Calculated properties

- NH2- and NH-terminated a-Si3N4 (rearranged structure), one impact of a neutral 35 eV Ar atom, incident along the normal, aimed at a point 0.1 Å from the middle of the widest gap between the top atoms, on a line that passes 1.87 Å from H 2.1 Å below the top and 0.54 Å from N 3.1 Å below the top, slab at 0 K, depths below the host's highest atom, negative above it: r²SCAN molecular dynamics (remark: the total energy wasn't well conserved; one trajectory, not a mean; a learned potential made the glass) potential energy change at 1 fs -0.04 eV, potential energy change at 6 fs 0.02 eV, potential energy change at 11 fs 0.69 eV, potential energy change at 16.1 fs 4.60 eV, potential energy change at 22 fs 12.25 eV, potential energy change at 31.1 fs 12.53 eV